First-principles data

When a vacancy of Al next to interstitial H in θ-Al2O3 in C2/m (charge -2, Cs symmetry) is calculated with RPBE at r²SCAN's lattice, the bond length H-O (at the defect, 100-site cell, one k-point) is 0.969 Å and the distance H···O (to the nearest acceptor that the defect's H faces, 100-site cell, one k-point) is 2.164 Å.
When Hf_Al–H_i in rhombohedral LaAlO3 (q = +1, point group C1) is calculated with RPBE at r²SCAN's lattice (remark: may depend on the cell's size and k-points), the bond length H-O (at the defect) is 1.630 Å.